Task: estimate the r²SCAN result for AlHf2Ni3 [P63/mmc, no. 194].
Answer: interband ε_2 at 0.5 eV 98, interband ε_2 at 0.75 eV 70, interband ε_2 at 1 eV 44, interband ε_2 at 1.25 eV 30, interband ε_2 at 1.5 eV 26 and interband ε_2 at 2 eV 24

Q: What does r²SCAN give for Ga2O6TeZn [C2/c, no. 15]?
A: The 3d orbital population per Zn atom (occupied states) is 9.9, the barycentre of the filled part of the Zn 3d band referenced to the valence band edge E_v is -4.84 eV, the 4s orbital population per Ga atom (occupied states) is 0.5, the barycentre of the filled part of the Ga 4s band referenced to the valence band edge E_v is -6.09 eV, the 4p orbital population per Ga atom (occupied states) is 0.8 and the barycentre of the filled part of the Ga 4p band referenced to the valence band edge E_v is -3.97 eV.

Q: What does r²SCAN give for Ga2La3Pt6 [Im-3m, no. 229]?
A: The net spin magnetic moment including spin–orbit interaction is 0.72 μB per formula unit.

Task: estimate the r²SCAN result for Gd2N3Y [P-3m1, no. 164].
Answer: small-sphere absorption in water over the 400–700 nm range 10 μm²/μm³ and small-sphere absorption in water over the 700–1350 nm range 4.1 μm²/μm³

Q: What does r2SCAN+U give for CeInGa2I6 [R3]?
A: The enthalpy of formation is -0.9 eV/atom.

Q: What does r²SCAN give for HfPtZn2 [Cmcm, no. 63]?
A: The plasma frequency ω_p is 4.08 eV, the root mean square (RMS) electron velocity on the Fermi surface is 6.22 ×10⁵ m/s, the product of resistivity and mean free path is 19.7 ×10⁻¹⁶ Ω m², the minimum unscreened plasma frequency is 3.44 eV, the maximum plasma frequency is 4.52 eV and the resistivity scaling figure of merit ρλ for the best axis is 17.1 ×10⁻¹⁶ Ω m².

Q: What does r²SCAN give for BaCuGe [P213, no. 198]?
A: The V/N is 25 Å3/atom.

Task: estimate the r2SCAN+rVV10 result for Cl6CsIn2Y [R3, no. 146].
Answer: enthalpy of formation -1.9 eV/atom

Q: What does r2SCAN+rVV10 give for C11H11NO5Zn [P-1, no. 2]?
A: The enthalpy of formation is -0.4 eV/atom.

Task: estimate the r2SCAN+U result for K6O6Pu [R-3, no. 148].
Answer: V/N 19 Å3/atom

Q: What does r²SCAN give for Co2Ni [Pnma, no. 62]?
A: The plasma frequency ω_p is 6.46 eV, the root mean square (RMS) electron velocity on the Fermi surface is 4.53 ×10⁵ m/s, the product of resistivity and mean free path is 7.64 ×10⁻¹⁶ Ω m², the minimum unscreened plasma frequency is 6.35 eV, the maximum plasma frequency is 6.64 eV and the resistivity scaling figure of merit ρλ for the best axis is 6.91 ×10⁻¹⁶ Ω m².

Q: What does r²SCAN give for PdSi2SrZn [I-4m2, no. 119]?
A: The Fermi-level DOS projected onto Sr 4d orbitals (per eV per Sr atom) is 0.29, the Fermi-level DOS projected onto Pd 4d orbitals (per eV per Pd atom) is 0.24, the Fermi-level DOS projected onto Zn 3d orbitals (per eV per Zn atom) is 0.015 and the Fermi-level DOS projected onto Si 3p orbitals (per eV per Si atom) is 0.36.

Task: estimate the r²SCAN result for La2N3V2 [C2/m, no. 12].
Answer: enthalpy of formation -1.3 eV/atom

Task: estimate the r²SCAN result for BiCs2F6Li [Fm-3m, no. 225].
Answer: 2p orbital population per F atom (occupied states) 5.7 and barycentre of the filled part of the F 2p band referenced to the valence band edge E_v -2.36 eV

Task: estimate the r²SCAN result for Cu2In2Sn [C2/c] (remark: metallic, and in good metals electrons carry most of the heat).
Answer: ratio of bulk to shear moduli (K/G) 2.49, speed of sound (longitudinal) 3.71 km s⁻¹, shear sound velocity 1.90 km s⁻¹, average elastic wave velocity v_m 2.12 km s⁻¹, Debye temperature (Θ_D) 232 K and minimum lattice thermal conductivity 0.56 W/(m K)

Q: What does r²SCAN give for AlBa3O9Sb2 [P-3m1, no. 164]?
A: The EFG tensor eigenvalue V_zz for Al is -0.10 ×10²¹ V/m², the Al-site field-gradient asymmetry parameter is 0.00, the modulus of the aluminum nuclear quadrupole coupling e²Qq/h is 0.344 MHz, the max. NQR freq. (Al) is 0.103 MHz, the EFG tensor eigenvalue V_zz for Sb is -1.29 ×10²¹ V/m² and the Sb-site field-gradient asymmetry parameter is 0.00.